DFT results

r2SCAN gives trigonal Ga3Al3P2Sb4 (space group No. 156) a lowest zone-center optical phonon frequency (negative if imaginary) of 34.71 cm⁻¹.